Simulation summary

1. amorphous SiO2 with 4.1 OH/nm², reaction O-H* + AlMe2(OiPr) → O-AlMe(OiPr)* + CH4 (AlMe2(OiPr) = isopropoxodimethylaluminium) at a full inhibitor layer of bis(dimethylamino)dimethylsilane (bound by SiMe2(NMe2)2 + H* → SiC4H12N* + C2H7N; 2.1 per nm²), less one molecule per cell,, A = 1.45 nm², P = 10 Pa: transition-state theory on ωB97M-V//r²SCAN+rVV10 (remark: not checked against measurements; one patch of a glass that a learned potential made; the reference layer relaxed to a lower form; the slab has a lower form; with estimated vibrations) decadic logarithm of the rate coefficient in s⁻¹ for reaction out of the adsorbed state at 250 °C -0.7
2. amorphous Si3N4, surface groups: 4.3 NH2/nm² + 4.3 NH/nm², reaction Mo(CO)6 → MoC6O6(NH2)* (in which the surface's Si-N bond parts, with what it took from the surface in brackets) at a full inhibitor layer of 2,2,6,6-tetramethyl-3,5-heptanedione (enol) (bound by Hthd + NH2* → C11H19O2* + NH3; 1.7 per nm²), A = 1.16 nm², P = 10 Pa: transition-state theory on ωB97M-V//r²SCAN+rVV10 (remark: not checked against measurements; from a constrained structure, not a true saddle; its edge-sharing tetrahedra may be unusually reactive; one patch of a glass that a learned potential made; the slab has a lower form; with estimated vibrations) decadic logarithm of the rate coefficient in s⁻¹ for reaction out of the adsorbed state at 250 °C -33.3
3. bare tungsten(110), reaction Si2Cl6 → Si(SiCl3)Cl2* + Cl* at a full inhibitor layer of butanethiol (bound by BuSH → C4H9* + S* + ½ H2; 2.7 per nm²), A = 1.48 nm², P = 10 Pa: transition-state theory on optB88-vdW//r²SCAN+rVV10 (remark: not checked against measurements; from a constrained structure, not a true saddle; the true top may be higher; with estimated vibrations) decadic logarithm of the rate coefficient in s⁻¹ for reaction out of the adsorbed state at 400 °C 9.1
4. amorphous HfO2 with 6.7 OH/nm², reaction O-[C3H9Si]* + HfCp2Me2 → O-Hf(C5H5)2Me* + [C3H9Si]Me (HfCp2Me2 = bis(cyclopentadienyl)dimethylhafnium) at a full inhibitor layer of (dimethylamino)trimethylsilane (bound by SiMe3(NMe2) + H* → SiC3H9* + C2H7N; 2.5 per nm²), A = 1.19 nm², P = 10 Pa: transition-state theory on HSE06-D3(BJ)//r²SCAN+rVV10 (remark: not checked against measurements; from a constrained structure, not a true saddle; one patch of a glass that a learned potential made; with estimated vibrations) decadic logarithm of the rate coefficient in s⁻¹ for reaction out of the adsorbed state at 250 °C -25.8
5. amorphous Al2O3 with 7.2 OH per nm², reaction [C5H7O2]* + MoCl5 → Cl* + [C5H7O2]MoCl4* at a full inhibitor layer of acetylacetone (enol) (bound by Hacac + OH* → C5H7O2* + H2O; 3.6 per nm²), less one molecule per cell,, 1.11 nm² cell, gas at 10 Pa: transition-state theory on HSE06-D3(BJ)//r²SCAN+rVV10 (remark: not checked against measurements; an unconfirmed saddle; its electronic state is in doubt; one patch of a glass that a learned potential made; the slab has a lower form; with estimated vibrations) decadic logarithm of the rate coefficient in s⁻¹ for reaction out of the adsorbed state at 400 °C -4.1